| compound | space group | method | result |
|---|---|---|---|
| monoclinic La₃In₂Ga₂ | C2/m | r²SCAN | saturation magnetization 0.026 T; spin polarization at EF 10 % |
| Sr2CoAsN | P4/mmm | r²SCAN | volume per atom 21 Å³ per atom |
| tetragonal Ti₂CrIr₂AuAl₂ | P-4m2 | r²SCAN | C11 296 GPa; C12 94.5 GPa; C13 171 GPa; C33 250 GPa; C44 117 GPa; C66 51.0 GPa |
| tetragonal CuMg₆CoO₈ | P4/mmm | r²SCAN+U | volume per atom 9 Å³ per atom |
| Cs2CaThTe4 | P2/m | r²SCAN+rVV10 | energy separation between the two highest valence bands 0.01 eV |
| Li2BaIn2Sn2 | R-3m | r²SCAN | mean Bader charge on lithium atoms 0.87 e; mean Bader charge on barium atoms 1.26 e; mean Bader charge on indium atoms -0.47 e; mean Bader charge on tin atoms -1.02 e |
| Ti3O | P-31c | r²SCAN | L* 78; CIE a* 2; colour coordinate b* 1; chroma (C*ab) 2 |
| cubic BaFe₄P₁₂ | Im-3 | r²SCAN | main component Vzz of the EFG tensor at P -6.25 ×10²¹ V/m²; asymmetry parameter of the electric field gradient at P 0.69 |
| tetragonal Ca₂Au₄Ga₃Ge | P-4m2 | r²SCAN | main component Vzz of the EFG tensor at Ca 0.86 ×10²¹ V/m²; asymmetry parameter of the electric field gradient at Ca 0.48; Ca quadrupolar coupling constant CQ (absolute value) 0.848 MHz; highest pure quadrupole resonance frequency of calcium 0.177 MHz; main component Vzz of the EFG tensor at Ge -5.33 ×10²¹ V/m²; asymmetry parameter of the electric field gradient at Ge 0.00 |
| BaSrMgZn | P4mm | r²SCAN | 400–700 nm absorption cross section per volume of a sphere in water in the small-particle limit 33 μm²/μm³; 700–1350 nm absorption cross section per volume of a sphere in water in the small-particle limit 8.3 μm²/μm³ |
| orthorhombic Sr₂Pd₃ | Immm | r²SCAN | C11 124 GPa; C12 70.1 GPa; C13 31.0 GPa; C22 113 GPa; C23 39.4 GPa; C33 100 GPa |
| Cs2PtTeO6 | P-3m1 | r²SCAN | volume per atom 19 Å³ per atom |